Calculated properties

[r2SCAN] CuLaMgPd in R3m: magnitude of CQ(Mg) = 13.0 MHz, highest ν_NQR(Mg) = 3.91 MHz, Vzz(Pd) = 9.03 ×10²¹ V/m², Pd-site field-gradient asymmetry parameter = 0.00, magnitude of CQ(Pd) = 144 MHz, highest ν_NQR(Pd) = 43.2 MHz
[r2SCAN] NbGaAl2 in I-4m2: magnitude of CQ(Ga) = 8.30 MHz, highest ν_NQR(Ga) = 4.15 MHz
[r2SCAN] SrLa2Si2 in P4/mbm: magnitude of CQ(La) = 53.0 MHz, highest ν_NQR(La) = 11.2 MHz, Vzz(Si) = 2.63 ×10²¹ V/m², Si-site field-gradient asymmetry parameter = 0.19
[r2SCAN] Ag4S4Te in I4/m: magnitude of CQ(S) = 9.37 MHz, highest ν_NQR(S) = 5.14 MHz
[r2SCAN+U] KLiCeBr5 in C2/c: magnitude of CQ(Li) = 0.023 MHz, highest ν_NQR(Li) = 0.012 MHz
[r2SCAN] NaClF5 in Cmcm: magnitude of CQ(Cl) = 93.1 MHz, highest ν_NQR(Cl) = 46.6 MHz
[r2SCAN] CoRhVZn in P4mm: magnitude of CQ(Co) = 3.76 MHz, highest ν_NQR(Co) = 0.802 MHz, Vzz(Rh) = -2.66 ×10²¹ V/m², Rh-site field-gradient asymmetry parameter = 0.33, Vzz(Zn) = -2.22 ×10²¹ V/m², Zn-site field-gradient asymmetry parameter = 0.29
[r2SCAN+rVV10] C17H9Cl2NO3Zn in P-1: magnitude of CQ(Zn) = 3.89 MHz, highest ν_NQR(Zn) = 1.04 MHz